DFT results

HSE06 predicts that an Ag atom occupying an Y lattice site in orthorhombic YF3 in Pnma (remark: this charge state isn't settled) has a r_min(Ag–F), charge state q = +3 of 1.90 angstrom, a silver displacement from the lattice site in the +3 charge state of 0.61 angstrom, a r_min(Ag–F), charge state q = +2 of 1.92 angstrom, a silver displacement from the lattice site in the +2 charge state of 0.49 angstrom, a r_min(Ag–F), charge state q = +1 of 1.92 angstrom and a silver displacement from the lattice site in the +1 charge state of 0.41 angstrom.